Simulation summary

a-GaZnO (Ga:Zn = 1:5), Zn atom (bonded to 4 O; 3.09 Å from the defect) at interstitial H (charge -1; as H on metal; nearest metals Zn at 1.6 Å, Zn at 1.7 Å, Zn at 2.8 Å, Zn at 3.1 Å and Zn at 3.2 Å)
functional: r²SCAN
remark: such values missed their lab check; a learned potential made the glass; usually not the lowest form at this charge; includes a lasting rearrangement of the glass
⁶⁷Zn quadrupolar coupling constant C_Q: 22.3 MHz
quadrupole asymmetry parameter η: 0.54

a-GaZnO (Ga:Zn = 1:2), Zn atom (neighbours O at 1.96, 1.99, 2.04 and 2.17 Å; nearest metal Zn at 3.00 Å; 2.27 Å from the defect) at interstitial H (charge +1; as a hydroxyl; nearest metals Zn at 2.3 Å, Zn at 2.5 Å, Ga at 2.6 Å, Zn at 2.8 Å and Zn at 2.9 Å)
functional: HSE06 on r2SCAN geometries
remark: such values missed their lab check; a learned potential made the glass
⁶⁷Zn quadrupolar coupling constant C_Q: 23.5 MHz
quadrupole asymmetry parameter η: 0.43

amorphous In-Ga-Zn oxide (In:Ga:Zn = 1:3:6), Zn atom (bonded to 3 O at 1.84 to 1.90 Å), defect-free, quenched sample 7
functional: HSE06 on r2SCAN geometries
remark: such values missed their lab check; a learned potential made the glass
⁶⁷Zn quadrupolar coupling constant C_Q: 60.4 MHz

amorphous In-Zn oxide (In:Zn = 1:5), Zn atom (bonded to 4 O; 2.44 Å from the defect) at interstitial H (charge +1; as a hydroxyl; nearest metals Zn at 2.3 Å, Zn at 2.4 Å, Zn at 2.8 Å, Zn at 2.8 Å and Zn at 2.8 Å)
functional: LAK on r2SCAN geometries
remark: such values missed their lab check; a learned potential made the glass
⁶⁷Zn quadrupolar coupling constant C_Q: -25.7 MHz

a-InZnO (In:Zn = 1:2), Zn atom (bonded to 4 O at 1.94 to 2.06 Å), sample 6, generated by quenching, no defect introduced
functional: HSE06 on r2SCAN geometries
remark: such values missed their lab check; a learned potential made the glass
⁶⁷Zn quadrupolar coupling constant C_Q: -25.5 MHz

amorphous Ga-Zn oxide (Ga:Zn = 1:1), Zn atom (bonded to 4 O; 3.87 Å from the defect) at an O vacancy (charge 0; the missing O was bonded to 1 Ga and 3 Zn; nearest metals Zn at 1.5 Å, Zn at 1.6 Å, Zn at 1.9 Å, Ga at 1.9 Å and Zn at 3.7 Å)
functional: r²SCAN
remark: such values missed their lab check; a learned potential made the glass
⁶⁷Zn quadrupolar coupling constant C_Q: -12.5 MHz
quadrupole asymmetry parameter η: 0.58

amorphous InGaZnO_x (In/Ga/Zn molar ratio 2/1/1), Zn atom (bonded to 4 O; 2.72 Å from the defect) at interstitial H (charge -1; as H on metal; nearest metals Ga at 1.6 Å, In at 2.6 Å, Ga at 2.7 Å, Zn at 2.7 Å and Ga at 2.8 Å)
functional: HSE06 on r2SCAN geometries
remark: such values missed their lab check; a learned potential made the glass; usually not the lowest form at this charge
⁶⁷Zn quadrupolar coupling constant C_Q: 29.7 MHz

amorphous In-Ga-Zn oxide (In:Ga:Zn = 2:1:3), Zn atom (bonded to 4 O and 1 H; to 5 O without the defect; 2.02 Å from the defect) at an O vacancy with one H 3.7 Å away (charge +1; as H on metal; the missing O was bonded to 3 In and 2 Zn; the metals nearest to the vacant site are Zn at 2.2 Å, In at 2.2 Å, In at 2.3 Å, In at 2.5 Å and Zn at 2.5 Å)
functional: LAK on r2SCAN geometries
remark: such values missed their lab check; a learned potential made the glass
⁶⁷Zn quadrupolar coupling constant C_Q: -27.8 MHz

a-GaZnO (Ga:Zn = 2:1), Zn atom (neighbours O at 1.95, 1.96 and 2.10 Å; H at 1.64 Å; nearest metal Ga at 2.91 Å; 1.64 Å from the defect) at an O vacancy holding one H (charge +1; as H on metal; the missing O was bonded to 2 Ga and 1 Zn; nearest metals Ga at 1.6 Å, Zn at 1.9 Å, Ga at 2.1 Å, Zn at 3.4 Å and Zn at 3.7 Å)
functional: r²SCAN
remark: such values missed their lab check; a learned potential made the glass
⁶⁷Zn quadrupolar coupling constant C_Q: 20.8 MHz
quadrupole asymmetry parameter η: 0.33